Task: estimate the r2SCAN ΔSCF on r2SCAN+rVV10 geometries result for a Hf atom (in Cl2HHfO; bonded to O and 2 Cl, and to 3 O of the surface) of the adsorbed product of the step O-HfCl3* + H2O → O-HfCl2(OH)* + HCl (earlier: HfCl4 binds at O-H and loses Cl as HCl) on hydroxylated (001) face of monoclinic-phase HfO$_2$ bearing 7.6 bridging OH groups per square nanometer (coverage 0.95 × 10¹⁴ cm⁻²) (remark: not checked against measurements; the product may have lower forms; less sure for a transition metal in a compound).
Answer: core-level Hf 4f7/2 binding-energy shift (relative to Hf bonded to 4 Cl in gaseous HfCl4) -2.38 eV, initial-state part of the Hf 4f7/2 shift (relative to Hf bonded to 4 Cl in gaseous HfCl4) -1.35 eV and final-state (screening) part of the Hf 4f7/2 shift (relative to Hf bonded to 4 Cl in gaseous HfCl4) -1.03 eV